Computed values

With rSCAN, we obtain for IrPdV14 (No. 221) (remark: doubtful: it includes the strain energy of another functional's geometry) a formation energy referenced to the Im-3m phases of V7Ir and V7Pd of -3.131 meV atom⁻¹.